Simulation summary

Task: estimate the r2SCAN+rVV10 result for orthorhombic CuAlSnS4 [Imma].
Answer: elongation ratio of the Wulff shape 1.02, equilibrium crystal shape (ECS) flatness 1.09, proportion of the equilibrium particle surface occupied by the dominant facet type 26 %, average surface energy of the equilibrium crystal shape 0.70 J/m2, energy of formation of a 5 nm nanocrystal -0.687 eV/atom and Wadell sphericity of the Wulff polyhedron 0.93